PBE run on CdC6 (P6/mmm) finished: stiffness matrix element C11 = 410.3 GPa, stiffness matrix element C12 = 85.91 GPa, stiffness matrix element C13 = -0.18 GPa, stiffness matrix element C33 = 2.11 GPa, stiffness matrix element C44 = 0.09 GPa
PET-OMat-S (machine-learned potential) run on bct indium finished: stiffness matrix element C11 = 55.09 GPa, stiffness matrix element C12 = 17.08 GPa, stiffness matrix element C13 = 31.40 GPa, stiffness matrix element C33 = 47.18 GPa, stiffness matrix element C44 = 22.01 GPa; vs experimental value: C11 = 45.2 GPa (tetragonal, single crystal), C12 = 40.06 GPa (bct, single crystal, 300 K), C13 = 41.5 GPa (body-centered tetragonal, single crystal, 298 K, adiabatic), C33 = 45.15 GPa (bct, single crystal, 300 K), C44 = 6.55 GPa (single crystal, 293 K)